DFT results

We ran hybrid DFT (HSE06) on neutral antisite Ag on the Ca sublattice (AgCa) in intermetallic Ca2AgGa3Al4 (space group No. 115) (30-atom cell) and found that its DOS within ~0.4 eV of EF is 0.226 states/eV per atom.
We ran hybrid DFT (HSE06) on Cd4Sn2Se3S5 (space group No. 6) and found that its computed band gap is 2.4 eV.
We ran DFT (PBEsol) on the (001) surface plane of intermetallic Ti2NbSn (space group No. 63) (7.1 Å film) and found that its vacuum work function is 4.4 eV.
When Ca2Hg2Zn3S7 (space group Cm) is calculated with vdW-DF2 (remark: doubtful: it includes the strain energy of another functional's geometry), the formation enthalpy is -1.0 eV/atom.